Computed values

| Formula | Symmetry | System | Theory | Remark | γ_surf [J/m^2] |
|---|---|---|---|---|---|
| (1 0 0) AlGaZn2Ca surface | #44 | t_film = 10.2 Å | HSE06 | doubtful: it includes the strain energy of another functional's geometry | 1.07 |
| (1 1 0) InLaMgSr surface | #99 | t_film = 5.6 Å | r²SCAN+SOC | doubtful: it includes the strain energy of another functional's geometry | 0.69 |
| (1 0 0) SrLi2GeS4 surface | #121 | t_film = 13.0 Å | r2SCAN | doubtful: it includes the strain energy of another functional's geometry | 0.49 |
| (1 0 0) Ni2CoVSi5 surface | #44 | t_film = 7.6 Å | r²SCAN+rVV10 | - | 2.02 |
| Hf2N | Pnnm | (010) surface, 13.6 Å film | PET-OMat-S (machine-learned potential) | - | 2.14 |
| Ca2GeS4 | Fddd | (001) surface, 11.3 Å film | r2SCAN | - | 0.44 |
| (1 1 0) ordered NbW0.5Mo0.5 surface | #123 | t_film = 4.5 Å | PBEsol | - | 2.95 |
| (1 0 0) ZnPrSbO surface | #129 | t_film = 6.1 Å | PBEsol | - | 0.76 |
| (1 1 0) Ga2MgCa surface | #225 | t_film = 7.3 Å | SG4 | doubtful: it includes the strain energy of another functional's geometry | 0.83 |
| (1 1 0) pyrite-type palladium pernitride surface | - | t_film = 6.9 Å | LDA | doubtful: it includes the strain energy of another functional's geometry | 0.35 |
| La3Pd | Cmcm | (110) surface, 3.7 Å film | PET-OMat-S (machine-learned potential) | - | 0.87 |
| (1 1 0) RhRuHf2 surface | #225 | t_film = 6.8 Å | HSE06 | doubtful: it includes the strain energy of another functional's geometry | 1.93 |
| MgNi2Ga | P4/mmm | (110) surface, 4.1 Å film | HSE06 | doubtful: it includes the strain energy of another functional's geometry | 1.28 |
| (0 1 0) In2Pt2Sr surface | #12 | t_film = 8.8 Å | r²SCAN+SOC | - | 0.99 |
| (1 0 0) Ni8Pt surface | #139 | t_film = 7.5 Å | PET-OMat-S (machine-learned potential) | - | 2.27 |
| (10-10) SnMn3 surface | #194 | t_film = 9.3 Å | PET-OMat-S (machine-learned potential) | - | 1.16 |
| (10-11) Al2Ag5 surface | #166 | t_film = 10.0 Å | r²SCAN+D3(BJ)-ATM | doubtful: it includes the strain energy of another functional's geometry | 1.19 |
| (0 0 1) MnP-type rhodium germanide surface | - | t_film = 12.9 Å | PET-OMAD-S (machine-learned potential) | - | 1.69 |
| (1 1 0) Zn2AgSc surface | #225 | t_film = 18.0 Å | r2SCAN | - | 1.27 |
| (1 0 0) SnCs2Cl4Br2 surface | #139 | t_film = 3.8 Å | PET-MAD-S 1.6 (machine-learned potential) | - | 0.14 |
| (1 1 0) AlMn2Si surface | #123 | t_film = 4.1 Å | PBEsol | - | 1.86 |
| (0 0 1) AgYMg4 surface | #51 | t_film = 15.3 Å | LDA | doubtful: it includes the strain energy of another functional's geometry | 1.16 |
| (11-20) SnTi4PN2 surface | #187 | t_film = 4.7 Å | PET-OMat-S (machine-learned potential) | - | 1.67 |
| (0 0 1) pyrite-type SnN2 surface | - | t_film = 12.7 Å | PBEsol | - | 1.51 |